DFT results

[DFT (r2SCAN)] a-InGaZnO4, In atom (neighbours O at 2.04, 2.04, 2.12 and 2.15 Å; nearest metal Ga at 2.94 Å; 2.48 Å from the defect) at an O vacancy (charge +2; the missing O was bonded to 2 In and 2 Zn; nearest metals Zn at 2.0 Å, In at 2.2 Å, In at 2.5 Å, Zn at 2.6 Å and Ga at 3.1 Å) (remark: such values missed their lab check, which had only other elements; a learned potential made the glass; includes a lasting rearrangement of the glass): quadrupole coupling C_Q of ¹¹⁵In = -209 MHz, field-gradient asymmetry η = 0.83